Q: What does r2SCAN+rVV10 give for the point defect Vac(O)× in MnSn3O8 in P21/c, No. 14 (O-rich)?
A: The defect formation energy is 2.84 eV.

Q: What does r2SCAN+rVV10 give for the point defect Vac(Se)× in RhAsSe in P21, No. 4 (Se-rich)?
A: The defect formation energy is 3.69 eV.

Q: What does r2SCAN give for a neutral Si vacancy in Lu14Si14O47 in P1 (Si-rich)?
A: The defect formation energy is 2.61 eV.

Task: estimate the r2SCAN result for the point defect Vac(O)× in tetragonal inverse spinel Mg2SnO4 (O-rich).
Answer: defect formation energy 5.15 eV

Task: estimate the r2SCAN+rVV10 result for the point defect Vac(Mg)× in Li2MgSe2 in P42/nmc, No. 137 (Mg-rich).
Answer: defect formation energy 5.55 eV

Q: What does r2SCAN+rVV10 give for the point defect Vac(S)× in Ca4Ge2S3 in P63/mmc, No. 194 (S-rich)?
A: The defect formation energy is 5.39 eV.

Task: estimate the r2SCAN result for a neutral Si vacancy in SiC in P-3m1 (Si-rich).
Answer: defect formation energy 5.53 eV

Task: estimate the r2SCAN+rVV10 result for the point defect Vac(O)× in Ba4O3 in R-3m, No. 166 (O-rich).
Answer: defect formation energy 6.16 eV